Ir3Li2Na3N3 in P-62m, hexagonal | r2SCAN | volume per atom 16.0 Å3/atom
CdPtSr in P-62m, hexagonal | phonons alone in r2SCAN, at 300 K | electronic mean free path ℓ at T = 300 K calculated with r²SCAN 17.3 nm
chalcopyrite CdSiAs2 in I-42d | r2SCAN+rVV10 (remark: without LO-TO splitting) | highest phonon wavenumber at q = 0 (without LO–TO splitting) 390 cm-1
CdHgRh in P4/mmm, tetragonal | r2SCAN | crystallographic density D_x 10.97 g/cm3 | formation energy with respect to competing phases -2 meV per atom | crystal binding energy relative to isolated atoms 2.46 eV per atom | electronic density of states at the Fermi level N(E_F) 0.31 per eV per atom
CrB-type VB | PBE | enthalpy of formation -0.86 eV per atom [measured: formation enthalpy -0.71768 eV/atom (298 K)]
TeBr2Cl2 in C2/c | an independent-particle absorption spectrum (r2SCAN+rVV10, shifted to HSE06's gap) | Δn at 589 nm 0.157 | n at 589 nm 2.34 | calculated offset of the absorption edge above E_g 0.09 eV
ScCl2F in Immm, orthorhombic | r2SCAN+rVV10 with independent particles and HSE06's gap | ε_∞ (IPA) 3.12 | Abbe number V_d 32.9 | difference in optical absorption threshold between polarizations 0.69 eV | linear absorption coefficient at a wavelength of 589 nm 0.00 per μm
ZnCu3P2 in Pn-3m, cubic | a learned potential, Reuss's bound at 300 K, on a structure that the potential relaxed and DFT didn't | Reuss-averaged bulk modulus B_R at 300 K (ML potential) 109 GPa
Zr3C2N in I4/mmm, tetragonal | r2SCAN | magnetic moment per atom 0.00 μB/atom
perovskite CrSmO3 | HSE06 (remark: 4f levels left out) | calculated minimum direct band gap 4.49 eV
PrB3O6 in C2/c, monoclinic | r2SCAN (remark: 4f levels left out) | calculated band gap E_g 6.18 eV
Ni2TlSe3 in R-3m, rhombohedral | r2SCAN+rVV10 (remark: without LO-TO splitting) | highest phonon wavenumber at q = 0 (without LO–TO splitting) 297 cm-1